Simulation summary

PtNi in P-6m2 by DFT-r2SCAN => interband ε2 (3 eV) 12, interband ε2 (5 eV) 4.9
In12ScY3 in P4/mmm by DFT-r2SCAN => interband ε2 (3 eV) 11, interband ε2 (5 eV) 7.2
SnPt3Sr2Ge4 in P-4m2 by DFT-r2SCAN => interband ε2 (0.5 eV) 78, interband ε2 (0.75 eV) 45, interband ε2 (1 eV) 28, interband ε2 (1.25 eV) 17, interband ε2 (1.5 eV) 19, interband ε2 (2 eV) 16
NiLa2Sb4 in P-4m2 by r2SCAN+rVV10 => interband ε2 (3 eV) 11, interband ε2 (5 eV) 8.9
SrCa2YbSb2O in I4mm by r2SCAN+rVV10 => interband ε2 (0.5 eV) 3.0, interband ε2 (0.75 eV) 2.7, interband ε2 (1 eV) 4.4, interband ε2 (1.25 eV) 2.5, interband ε2 (1.5 eV) 1.8, interband ε2 (2 eV) 2.6
ZnPt4Sc3 in P4/mmm by DFT-r2SCAN => interband ε2 (0.5 eV) 51, interband ε2 (0.75 eV) 26, interband ε2 (1 eV) 24, interband ε2 (1.25 eV) 18, interband ε2 (1.5 eV) 14, interband ε2 (2 eV) 13
TiPt2Si in Cmcm by DFT-r2SCAN => interband ε2 (0.5 eV) 17, interband ε2 (0.75 eV) 21, interband ε2 (1 eV) 18, interband ε2 (1.25 eV) 25, interband ε2 (1.5 eV) 30, interband ε2 (2 eV) 27
Ca5MgZn2 in I4/mcm by DFT-r2SCAN => interband ε2 (0.5 eV) 80, interband ε2 (0.75 eV) 40, interband ε2 (1 eV) 24, interband ε2 (1.25 eV) 15, interband ε2 (1.5 eV) 11, interband ε2 (2 eV) 5.1
Mg3Ni2RhIn3 in P-62m by DFT-r2SCAN => interband ε2 (3 eV) 21, interband ε2 (5 eV) 5.9
ordered Ba0.5Sr0.5AuAs in P-3m1 by r2SCAN+rVV10 => interband ε2 (0.5 eV) 9.6, interband ε2 (0.75 eV) 11, interband ε2 (1 eV) 10, interband ε2 (1.25 eV) 7.0, interband ε2 (1.5 eV) 6.5, interband ε2 (2 eV) 12
SrRuRhSb2 in I-4m2 by DFT-r2SCAN => interband ε2 (0.5 eV) 18, interband ε2 (0.75 eV) 27, interband ε2 (1 eV) 28, interband ε2 (1.25 eV) 19, interband ε2 (1.5 eV) 19, interband ε2 (2 eV) 17
Sc6C2AsSe3 in C2/m by DFT-r2SCAN => interband ε2 (0.5 eV) 2.6, interband ε2 (0.75 eV) 0.80, interband ε2 (1 eV) 0.95, interband ε2 (1.25 eV) 1.2, interband ε2 (1.5 eV) 1.3, interband ε2 (2 eV) 8.7